Task: estimate the RPBE//rev-vdW-DF2 result for TiI4 adsorbed on Al-terminated γ-TiAl(110) precovered with 3.7 CH3CH(CH2)CH3 per nm² (lateral cell area: 1.37 nm²) (remark: the same calculation in rev-vdW-DF2 missed its lab check on clean surfaces; the surface itself rearranges; an adsorbed state may be short-lived; may include the slab's own magnetism; may include a further rebuilding of the surface; it binds differently on the clean surface).
Answer: coverage-induced change in adsorption energy from the clean surface (positive if weaker) 1.27 eV

Task: estimate the r²SCAN+rVV10//rev-vdW-DF2 result for (CH<sub>3</sub>)<sub>3</sub>CNH<sub>2</sub> on Rh(111) in the presence of preadsorbed acac (1.9 ligands/nm²) (1.57 nm² cell, acac: acetylacetonate) (remark: the same calculation in rev-vdW-DF2 missed its lab check on clean surfaces; the slab's lower magnetic state isn't used; the clean surface's cell may differ in width).
Answer: coverage-induced change in adsorption energy from the clean surface (positive if weaker) 0.08 eV

Q: What does rev-vdW-DF2 give for COOH adsorbed on Ir(111) precovered with 1.9 (EtCp) per nm² (1.61 nm² cell) (remark: this method missed its lab check on clean surfaces; the clean surface's cell may differ in width)?
A: The coverage-induced change in adsorption energy from the clean surface (positive if weaker) is 0.03 eV.

Q: What does optB88-vdW//rev-vdW-DF2 give for SiH3SiH2 adsorbed on Ni-terminated δ-Ni2Si(100) (axes b < a < c) precovered with 22.9 Ni per nm² (lateral cell area: 1.05 nm²) (remark: the same calculation in rev-vdW-DF2 missed its lab check on clean surfaces; a pose with a barely broken bond is lower; an adsorbed state may be short-lived; a bond is so stretched that an adsorbate may be little more than its pieces)?
A: The coverage-induced change in adsorption energy from the clean surface (positive if weaker) is -0.19 eV.

Q: What does optB88-vdW//rev-vdW-DF2 give for SiH3 adsorbed on Si-terminated IrSi(011) (axes b < a < c) precovered with 8.9 CH3 per nm² (lateral cell area: 1.57 nm²) (remark: the same calculation in rev-vdW-DF2 missed its lab check on clean surfaces; an adsorbed state may be short-lived; the layer has a lower arrangement that the search missed)?
A: The coverage-induced change in adsorption energy from the clean surface (positive if weaker) is 0.69 eV.

Task: estimate the rev-vdW-DF2 result for HCO adsorbed on Mo(110) precovered with 1.1 PhMe per nm² (lateral cell area: 1.75 nm²) (remark: this method missed its lab check on clean surfaces; the clean surface's cell may differ in width).
Answer: coverage-induced change in adsorption energy from the clean surface (positive if weaker) -0.01 eV

Q: What does rev-vdW-DF2 give for Ru(tmm)(CO)3 adsorbed on Al-terminated RuAl(100) precovered with 14.9 Al per nm² (1.61 nm² cell, tmm: trimethylenemethane) (remark: this method missed its lab check on clean surfaces; the surface itself rearranges; an adsorbed state may be short-lived; the layer is metastable; it binds differently on the clean surface)?
A: The coverage-induced change in adsorption energy from the clean surface (positive if weaker) is -0.75 eV.

Q: What does RPBE//rev-vdW-DF2 give for HCOO on Ru(0001) in the presence of preadsorbed acac (2.5 ligands/nm²) (1.59 nm² cell, acac: acetylacetonate) (remark: the same calculation in rev-vdW-DF2 missed its lab check on clean surfaces; the clean surface's cell may differ in width)?
A: The coverage-induced change in adsorption energy from the clean surface (positive if weaker) is 0.15 eV.

Q: What does optB88-vdW//rev-vdW-DF2 give for SiH3SiHSiH3 adsorbed on Si-terminated TaSi2(10-12) precovered with 9.2 Cl per nm² (1.53 nm² cell) (remark: the same calculation in rev-vdW-DF2 missed its lab check on clean surfaces; the surface itself rearranges; the layer rearranges into a higher form than its reference, and a lower one may exist; an adsorbate has partly split; an adsorbed state may be short-lived; the layer has a lower arrangement that the search missed; may include a further rebuilding of the surface; the layer is metastable)?
A: The coverage-induced change in adsorption energy from the clean surface (positive if weaker) is 1.70 eV.

Task: estimate the RPBE//rev-vdW-DF2 result for SiH3CH3 adsorbed on Co/Si-terminated CoSi(100) precovered with 3.2 Me-amd per nm² (1.56 nm² cell, Me-amd: N,N'-dimethylacetamidinate) (remark: the same calculation in rev-vdW-DF2 missed its lab check on clean surfaces; it may split as it lands; the layer has a lower arrangement that the search missed; the clean surface's cell may differ in width).
Answer: coverage-induced change in adsorption energy from the clean surface (positive if weaker) 1.34 eV

Task: estimate the RPBE//rev-vdW-DF2 result for Mo(C<sub>6</sub>H<sub>6</sub>)<sub>2</sub> adsorbed on the silicon-terminated (112) face of tetragonal MoSi<sub>2</sub> already covered with 19.4 molybdenum atoms per square nanometer (lateral cell area: 1.65 nm²) (remark: the same calculation in rev-vdW-DF2 missed its lab check on clean surfaces; the surface itself rearranges; an adsorbed state may be short-lived; it binds differently on the clean surface).
Answer: coverage-induced change in adsorption energy from the clean surface (positive if weaker) -3.80 eV

Q: What does r²SCAN+rVV10//rev-vdW-DF2 give for atomic C adsorbed on Al/Sc-terminated Al3Sc(111) precovered with 13.8 N per nm² (1.16 nm² cell) (remark: the same calculation in rev-vdW-DF2 missed its lab check on clean surfaces; the surface itself rearranges; the layer rearranges into a higher form than its reference, and a lower one may exist; an adsorbed atom has sunk below the surface; an adsorbed state may be short-lived; the layer has a lower arrangement that the search missed; the layer is metastable; the clean surface was searched harder than the layer)?
A: The coverage-induced change in adsorption energy from the clean surface (positive if weaker) is 1.39 eV.

Q: What does optB88-vdW//rev-vdW-DF2 give for Al(C2H5)3 adsorbed on Al-terminated θ-CuAl2(001) precovered with 1.1 iPr-amd per nm² (1.83 nm² cell, iPr-amd: N,N'-diisopropylacetamidinate) (remark: the same calculation in rev-vdW-DF2 missed its lab check on clean surfaces; the surface itself rearranges; the layer rearranges into a higher form than its reference, and a lower one may exist; the clean surface's cell may differ in width)?
A: The coverage-induced change in adsorption energy from the clean surface (positive if weaker) is -0.06 eV.

Task: estimate the RPBE//rev-vdW-DF2 result for Ru(cyclo[CCHCHCHCHCH]) adsorbed on Ru/Si-terminated CsCl-type RuSi(110) precovered with 14.4 Si per nm² (lateral cell area: 0.97 nm²) (remark: the same calculation in rev-vdW-DF2 missed its lab check on clean surfaces; the surface itself rearranges; it binds differently on the clean surface).
Answer: coverage-induced change in adsorption energy from the clean surface (positive if weaker) -1.65 eV

Task: estimate the RPBE//rev-vdW-DF2 result for CH<sub>2</sub>CHCH<sub>2</sub> on Al/Ir-terminated IrAl(110) in the presence of preadsorbed Al(CH<sub>3</sub>) (5.9 × 10¹⁴ cm⁻²) (lateral cell area: 1.02 nm²) (remark: the same calculation in rev-vdW-DF2 missed its lab check on clean surfaces; it binds differently on the clean surface).
Answer: coverage-induced change in adsorption energy from the clean surface (positive if weaker) 1.62 eV

Task: estimate the rev-vdW-DF2 result for Ni(CO)<sub>3</sub> adsorbed on the Si-terminated NiSi<sub>2</sub>(111) surface pre-covered by 15.6 Ni nm⁻² (lateral cell area: 1.15 nm²) (remark: this method missed its lab check on clean surfaces; it binds differently on the clean surface).
Answer: coverage-induced change in adsorption energy from the clean surface (positive if weaker) -1.97 eV